With r2SCAN, we obtain for Mo1 Nb3 Si2 in #42 a volume of 15.8 Å³/atom.
With r2SCAN, we obtain for Co4 Fe1 Ni8 in #12 (P = 2 GPa) a volume of 10.6 Å³/atom.